{"formula": "Li5Cu2Fe5O12", "sg": "Imm2", "case": "window: 150 245", "xc": "r2SCAN+U+rVV10", "strength of the strongest infrared line between 150 and 245 cm⁻¹ [km/mol per formula unit]": 1316, "strength per volume of all the infrared lines between 150 and 245 cm⁻¹ [km/mol per Å³]": 17.07, "share of the strongest infrared line between 150 and 245 cm⁻¹ in the strength of all [%]": 7, "highest vibration at Γ, without the longitudinal shift [cm⁻¹]": 626}